Calculated properties

formula & space group & system & method & EA [eV] & experiment \\
\hline
CuInS2(11-20) surface & R3m & film thickness 9.7 Å & DFT-r2SCAN & 4.49 & CuInS2 (chalcopyrite, I-42d): electron affinity = 4.04 eV \\